DFT results

formula; symmetry; case; theory; remark; substitutional energy [eV]
Sn3GeO8; Immm; In substituting for Sn (site 2 of 2), 1 in 6; r2SCAN+rVV10; doubtful: it includes the strain energy of another functional's geometry; 2.68
TaSiC₂; P3m1, trigonal; Nb_Ta defect (site 1 of 4), on 1 of 12 sublattice sites; PBE; doubtful: it includes the strain energy of another functional's geometry; 0.17
TaMoN₂; P3, trigonal; Sn_Mo defect (site 2 of 3), on 1 of 9 sublattice sites; PBEsol; -; 3.31
Zn5S3Se2; Cm; I substituting for S (site 2 of 3), 1 in 9; LDA; doubtful: it includes the strain energy of another functional's geometry; 2.35
AlN; -; S_N defect, on 1 of 18 sublattice sites; PBE+D3(BJ); doubtful: it includes the strain energy of another functional's geometry; 4.40
MnGeO₃ ilmenite; -; In_Ge defect, on 1 of 8 sublattice sites; LDA; doubtful: it includes the strain energy of another functional's geometry; 0.77
HfTa₃C₄; R3̄m, rhombohedral; N_C defect (next to 2 Hf and 4 Ta), biaxial ε∥ = +3% on (111), doping level 1/16; PBE; -; -1.04
Na₃AsSe₃; P2₁3, cubic; Si_As defect, on 1 of 4 sublattice sites; AM05; doubtful: it includes the strain energy of another functional's geometry; 0.07
W₂B; I4/mcm, tetragonal; vanadium-for-tungsten substitution, on 1 of 16 sublattice sites; r2SCAN; -; -0.81
rock salt HfN; Fm3̄m, cubic; S_N defect, on 1 of 16 sublattice sites; WC; doubtful: it includes the strain energy of another functional's geometry; 3.24
SiC; I4̄m2, tetragonal; Al_Si defect, biaxial ε∥ = +0.5% on (001), doping level 1/16; PBE; -; 1.62
GeSi₂; P3̄m1, trigonal; Bi_Ge defect, +1% (0001) biaxial strain ({111} of the parent cubic lattice), 1 out of 8 replaced; LDA; doubtful: it includes the strain energy of another functional's geometry; 1.34
PtSSe; P-3m1; V substituting for Pt, 1 in 8; PBE+D3(BJ); -; -0.53
Ta₂NbGe₆; C222, orthorhombic; vanadium-for-tantalum substitution, on 1 of 8 sublattice sites; PBEsol; doubtful: it includes the strain energy of another functional's geometry; 0.25
metacinnabar (HgS); -; Al_Hg defect, on 1 of 16 sublattice sites; PBEsol; doubtful; -1.79
TiMoS4; P-6m2; P substituting for S (next to 3 Mo), 1 in 16; PET-MAD-S 1.6 (machine-learned potential); doubtful: it includes the strain energy of another functional's geometry; 1.49
hexagonal Y₂O₃; P3̄m1, trigonal; Al_Y defect, on 1 of 18 sublattice sites; PBEsol; doubtful: it includes the strain energy of another functional's geometry; 2.39
Ti4AlC2As; P-6m2; Ga substituting for Al, 1 in 4; PBEsol; -; -0.24
GaP; R3̄m, rhombohedral; Ge_Ga defect, on 1 of 26 sublattice sites; r2SCAN+D3(BJ); doubtful; 1.30
ordered TiSe₀.₅S₀.₅; Imm2, orthorhombic; Pb_Ti defect, on 1 of 16 sublattice sites; PET-OMAD-S (machine-learned potential); -; 4.53
ordered Sn₀.₂₅Ge₀.₇₅; P3̄m1, trigonal; Sb_Ge defect (site 2 of 3), on 1 of 24 sublattice sites; PBEsol; doubtful; 0.42
BaSrZr2O6; I-42m; Ta substituting for Zr, 1 in 8; r2SCAN+D3(BJ)-ATM; -; 2.50
ordered CoSi₀.₂₅Ge₀.₇₅; R3, rhombohedral; Ga_Si defect, on 1 of 4 sublattice sites; PW91; doubtful: it includes the strain energy of another functional's geometry; 0.35
HfWTi₂O₈; Cmm2, orthorhombic; Bi_Ti defect (site 2 of 2), on 1 of 4 sublattice sites; PBE; -; 5.14